DFT results

monoclinic Sc2ZrTiP4 (No. 10) was studied in DFT (r2SCAN), where its shear modulus G equals 77.7 GPa, its elastic modulus (E) equals 192 GPa, its Poisson ratio (ν) equals 0.23, its ρ_calc equals 4.11 g/cm3, its bulk modulus (K) equals 121 GPa and its A^U equals 0.66.